{"compound": "CuZn14Ga3Al6TaV7N32", "space_group": "P1", "system": "Li on Zn's site", "method": "the study of a defect (r2SCAN, against HSE06's band edges, with one trapped carrier's self-interaction removed)", "defect formation energy for a midgap Fermi level, minimized over the allowed atomic chemical potentials [eV]": 0.56}
{"compound": "KCdF3", "space_group": "Pnma", "system": "interstitial H", "method": "the study of a defect in DD-RSH-CAM (on r2SCAN+rVV10's structures)", "DD-RSH-CAM donor ionization energy of interstitial hydrogen (level below E_C) [eV]": 1.87, "DD-RSH-CAM acceptor transition level of the defect relative to the valence band maximum [eV]": 8.01, "deepest defect level from the nearest band edge (DD-RSH-CAM) [eV]": 1.87}